{"formula": "Ti(NH3) adsorbed on the N/Ti-terminated TiN(100) surface", "xc": "rev-vdW-DF2", "shortest bond from adsorbate Ti to surface N [Å]": 2.02, "shortest bond from adsorbate Ti to surface Ti [Å]": 2.46, "Ti-N bond length within the adsorbate [Å]": 2.25, "longest N-H bond length within the adsorbate [Å]": 1.03}